Within PBEsol, the (0001) surface of corundum-type In2O3 [R-3c] (9.7 Å film) is found to have a mean distance to the nearest neighbour of 2.083 Å, a distance between the film's outermost nuclei of 7.364 Å and a shortest distance between two atoms of 1.994 Å.
TiNi6Al [P4/mmm, #123] was studied in PBE, where its lattice constant a equals 3.599 Å and its lattice constant c equals 7.113 Å.
Within PBEsol, the Y2Sc3N5 (110) surface [I4/mmm, #139] (film 9.3 angstroms in thickness) is found to have an ionization potential of 3.3 eV.
Within PBEsol, the CrMnAs2 (010) surface [Pmc21, #26] (film 6.1 angstroms in thickness) (remark: doubtful) is found to have a largest spin moment on one atom of 2.540 μB.
Within RPBE, the (010) surface of TiGeSi [C2/c] (8.3 Å film) is found to have a work function of 4.3 eV.
Within PBE, ScAlO3 [Cm, #8] is found to have a calculated widest gap near the Fermi level of 3.894 eV and a calculated gap between filled and empty levels of 3.894 eV.
Within PBEsol, ScInO3 [R3c, #161] is found to have an electron effective mass of 0.39 m_e.
Within PBEsol, ordered Sc0.25Al0.75N [Pm-3m, #221] is found to have a calculated widest gap near the Fermi level of 1.993 eV and a calculated gap between filled and empty levels of 1.993 eV.